crystal; space group; method; E_f [eV per atom]; measured
Cl2 Se2 Ta1; C2/m; r2SCAN+rVV10; -1.10; -
Bi2 Se4 Sn1; R3m; r2SCAN+rVV10; -0.41; -
Cd1 Cu2 O4 Si1; C222; DFT-HSE06; -1.53; -
Br5 Cs3 H1 K1; P-62m; r2SCAN+rVV10; -1.70; -
Mo1 Se2; P63/mmc; HSE06+D3; -0.76; formation enthalpy -234.4 kJ/mol (298 K, fluorine combustion calorimetry)
Al2 Li4 Si1; R-3m; DFT-r2SCAN; -0.05; -
As1 Te1 Th1; P4/nmm; r2SCAN+rVV10; -1.37; -
BaAl2; Fd-3m; BEEF-vdW; -0.22; -
Cs1 H1 S1; P4/nmm; DFT-r2SCAN; -0.92; Cs1 H1 S1 (Pm-3m): formation enthalpy -263 kJ/mol, or -0.909 eV/atom (298 K)
H3 Li4; P-3m1; r2SCAN+rVV10; -0.35; -
S4 Sc1 Ta1; P2/m; r2SCAN+rVV10; -1.53; -
Bi1 Na1 Sn2 Te4; Cmmm; r2SCAN+rVV10; -0.46; -